{"formula": "TeBr2", "sg": "P42/mnm", "case": "at 2 GPa", "xc": "r2SCAN+D4", "mean atomic volume [Å^3/atom]": 37}
{"formula": "Ti3MoN2", "sg": "Imm2, No. 44", "case": "-1% equibiaxial strain in (001)", "xc": "GGA-PBE", "maximum first-shell Mo–neighbour separation r_max [angstrom]": 2.071, "out-of-plane strain normal to (001) [%]": 0.844}